Computed values

P<sub>2</sub>Se<sub>4</sub>Zr<sub>5</sub> (R-3m, #166)
functional: r2SCAN+rVV10
mean Bader basin volume V<sub>Bader</sub> of Zr: 14.1 Å³
mean Bader basin volume V<sub>Bader</sub> of P: 23.0 Å³
mean Bader basin volume V<sub>Bader</sub> of Se: 28.1 Å³